Simulation summary

[PET-OMat-S (machine-learned potential)] SiGe5N8 in Pm: energy of mixing from Si3N4 and Ge3N4 in the P63/m structure = 10.07 meV/atom